With PET-OMAD-S (machine-learned potential), we obtain for Sb at the Sn position (Sb_Sn) in TaSnSe2 (space group P-6m2) (1 in 9) a substitutional energy of 0.3 eV. Calculations on Cd at the In position (Cd_In) (6-fold site) in In7Sn3 (space group P63mc) (1 in 28) with r2SCAN yield a substitutional energy of 0.2 eV. Calculations on Re at the Co position (Re_Co) in TaCo2 (space group Fd-3m) (1 in 16) with SOGGA yield a substitutional energy of 0.3 eV. Calculations on Hf at the Zr position (Hf_Zr) in ZrTe3 (zirconium tritelluride) (space group P21/m) (1 in 8) with r²SCAN+D3(BJ) yield a substitutional energy of 0.4 eV. With r²SCAN+rVV10, we obtain for Pb at the In position (Pb_In) (site 2 of 2) in CdIn2Se4 (cadmium indium selenide) (space group Fmm2) (1 in 8) a substitutional energy of 1.5 eV. With GAM, we obtain for Ru substituting for V in ZnV2O4 (space group I41/amd) (1 in 8) (remark: doubtful: it includes the strain energy of another functional's geometry) a substitutional energy of 3.5 eV. With HSE06, we obtain for Cu at the Mg position (Cu_Mg) in MgFe2 (space group Fd-3m) (1 in 8) (remark: doubtful: it includes the strain energy of another functional's geometry) a substitutional energy of 0.2 eV. Calculations on Y at the Sc position (Y_Sc) (site 2 of 2) in Sc6PTe3Se2 (space group C2/m) (1 in 18) with HSE06 yield a substitutional energy of -0.3 eV. Calculations on Zn at the Cr position (Zn_Cr) in Na3CrH6 (space group R-3) (1 in 7) with HSE06 (remark: doubtful: it includes the strain energy of another functional's geometry) yield a substitutional energy of 3.3 eV. Calculations on Ga at the Mg position (Ga_Mg) in CaMgTi2O6 (space group R3) (1 in 4) with HSE06 yield a substitutional energy of 4.0 eV. Calculations on Nb at the Sb position (Nb_Sb) (site 3 of 3) in δ-Sb2Te (1 in 24) with optB88-vdW (remark: doubtful: it includes the strain energy of another functional's geometry) yield a substitutional energy of 2.2 eV. Calculations on Nb at the Hf position (Nb_Hf) in ScHfTe4 (space group P2/m) (1 in 4) with GAM (remark: doubtful: it includes the strain energy of another functional's geometry) yield a substitutional energy of 1.2 eV. With PBEsol, we obtain for Cd at the Zn position (Cd_Zn) in defect chalcopyrite zinc gallium selenide (space group I-4) (1 in 5) a substitutional energy of 0.2 eV. With HSE06, we obtain for Au at the Ag position (Au_Ag) (next to 10 Ag) in ScAg5 (space group P4/mmm) (1 in 20) a substitutional energy of -0.2 eV. Calculations on W at the Sn position (W_Sn) (5-fold site) in ZrSnS3Se (space group P1) (1 in 4) with r²SCAN-L (remark: doubtful: it includes the strain energy of another functional's geometry) yield a substitutional energy of -0.1 eV. With r²SCAN+D3(BJ), we obtain for W substituting for Ti in Ruddlesden-Popper Sr2TiO4 (space group I4/mmm) (1 in 9) a substitutional energy of 4.1 eV. With SevenNet-l3i5 (machine-learned potential), we obtain for Bi at the Ge position (Bi_Ge) in BaInAuGe2 (space group I4mm) (1 in 10) a substitutional energy of 0.0 eV. Calculations on Si at the Ga position (Si_Ga) (5-fold site) in La2ZnGa3Al4 (space group P-4m2) (1 in 12) with PBEsol yield a substitutional energy of 0.3 eV. With PET-MAD-S 1.6 (machine-learned potential), we obtain for Li at the Cu position (Li_Cu) (4-fold site) in Ba2MgCu3Sb4 (space group C222) (1 in 9) a substitutional energy of -1.3 eV. With PET-OMat-S (machine-learned potential), we obtain for Mn at the Cu position (Mn_Cu) in 3R β-CuCNS (space group R3m) (1 in 8) a substitutional energy of 0.0 eV. Calculations on Rb at the Ba position (Rb_Ba) in BaPtZn (space group P63/mmc) (1 in 8) with vdW-DF3-opt1 yield a substitutional energy of 1.5 eV. Calculations on Y at the Sc position (Y_Sc) in LuScO3 (lutetium scandate) (space group P63/mmc) (1 in 6) with HSE06 yield a substitutional energy of 0.5 eV. With PET-OMAD-S (machine-learned potential), we obtain for Ge at the Si position (Ge_Si) in La2InSi2 (space group P4/mbm) (1 in 12) a substitutional energy of -0.3 eV. Calculations on Pb at the Al position (Pb_Al) (site 1 of 4) in Ga4Al4N7P (space group Pm) (1 in 8) with r²SCAN+SOC (remark: doubtful: it includes the strain energy of another functional's geometry) yield a substitutional energy of 5.7 eV.